Simulation summary

Crystal & Symmetry & System & Theory & Remark & Mean outward shift of the defect site's first shell of neighbours [Å] & Largest shift of a host atom [Å] \\
\hline
Pt2CuZn & P4/mmm & neutral Pt vacancy, 32-atom cell & DFT-r2SCAN & - & -0.052 & 0.072 \\
Au1 Cu6 Mn1 & P$\bar{6}$m2, No. 187 & neutral antisite manganese on the copper sublattice ($\mathrm{Mn_{Cu}}$) (site 1 of 2), simulation box of 24 atoms & DFT-r2SCAN & not the ground state & 0.023 & 0.084 \\
1T-PtSe2 & P-3m1 & neutral Se-on-Pt antisite, 27-atom cell & r²SCAN+D3(BJ) & - & 0.125 & 0.127 \\
ScAlN2 & Pmc21 & neutral Al vacancy, 32-atom cell & DFT-PBEsol & - & 0.411 & 0.767 \\
Mg3Zn8Sn & P3m1 & neutral Zn vacancy (site 2 of 4), 36-atom cell & DFT-r2SCAN & - & -0.031 & 0.109 \\
Ag1 Au2 Ca4 Pd1 & R$\bar{3}$m, No. 166 & neutral palladium vacancy ($\mathrm{V_{Pd}}$), simulation box of 32 atoms & DFT-r2SCAN & - & 0.044 & 0.049 \\
BaP2O4H4 & P2/c & neutral Ba vacancy, 44-atom cell & r²SCAN+D3(BJ) & - & 0.428 & 0.554 \\
In4 Ni2 Sc3 & P$\bar{6}$, No. 174 & neutral nickel vacancy ($\mathrm{V_{Ni}}$) (9-fold site), simulation box of 27 atoms & DFT-r2SCAN & - & -0.003 & 0.063 \\
Al1 Ni1 P1 Pd4 & P4/mmm, No. 123 & neutral nickel vacancy ($\mathrm{V_{Ni}}$), simulation box of 28 atoms & DFT-r2SCAN & - & -0.003 & 0.079 \\
Pd5 Si1 & Cmcm, No. 63 & neutral palladium vacancy ($\mathrm{V_{Pd}}$) (next to 10 Pd and 3 Si), simulation box of 36 atoms & DFT-r2SCAN & - & -0.044 & 0.116 \\
Al3 Hf2 Ni1 & P6$_{3}$/mmc, No. 194 & neutral nickel vacancy ($\mathrm{V_{Ni}}$), simulation box of 36 atoms & DFT-r2SCAN & - & 0.004 & 0.044 \\
Co3 Ru3 Ti1 W1 & P$\bar{4}$m2, No. 115 & neutral antisite cobalt on the ruthenium sublattice ($\mathrm{Co_{Ru}}$) (next to 6 Co, 2 Ru, 2 Ti and 2 W), simulation box of 32 atoms & DFT-r2SCAN & - & -0.035 & 0.037 \\